First-principles data

4H-SiC [P63mc], Ga on Si's site next to interstitial C, 4H polytype, charge 0, spin 1/2, on the quasi-cubic site of Si, about Cs symmetry, nucleus: Si with 4 C at 1.86 to 1.90 Å, 3.27 Å from the atom with the most spin, mean of 2 alike by DFT-HSE06 (remark: rough, as it's sensitive to the k-mesh; the isotropic part lacks core polarization) => principal ²⁹Si hyperfine value (smallest in size) -11.1 MHz, principal ²⁹Si hyperfine value (middle in size) -11.3 MHz, principal ²⁹Si hyperfine value (largest in size) -11.7 MHz
c-Si, substitutional sulfur complexed with hydrogen in an interstitial position, charge 0, spin 1/2, about C3v symmetry, nucleus: Si with 4 Si at 2.35 to 2.37 Å, 3.81 Å from the atom with the most spin, mean of 6 alike by DFT-HSE06 (remark: the cell is far too small for this state; the isotropic part lacks core polarization) => principal ²⁹Si hyperfine value (smallest in size) -21.1 MHz, principal ²⁹Si hyperfine value (middle in size) -22.1 MHz, principal ²⁹Si hyperfine value (largest in size) -24.6 MHz